Calculated properties

Crystal & Functional & Remark & Result \\
\hline
Ge$_{2}$Sb$_{2}$Te$_{5}$ (0001) on top of As$_{2}$S$_{3}$ (010) & r²SCAN+rVV10 & - & work of interfacial separation 0.262 J/m^2; minimum atom–atom distance between film and substrate 3.40 Å; dipole-induced potential shift at the interface -0.134 eV \\
Cmcm ScSi(001) on Cmcm Ta3N5(001) & r²SCAN+rVV10 with HSE06 band edges & this method failed a lab check: a barrier's change between two metals on one substrate & electron injection barrier 0.552 eV; hole injection barrier 1.68 eV \\
Rh (110) on top of AuSn (0001) & r²SCAN+rVV10 & - & work of interfacial separation 3.54 J/m^2; minimum atom–atom distance between film and substrate 2.54 Å; contact potential difference (CPD) 0.194 eV \\
SrCO$_{3}$ (001) on top of RbSmSe$_{2}$ (10$\bar{1}$4) & r²SCAN+rVV10 & - & work of interfacial separation 0.453 J/m^2; minimum atom–atom distance between film and substrate 2.47 Å; dipole-induced potential shift at the interface -1.29 eV \\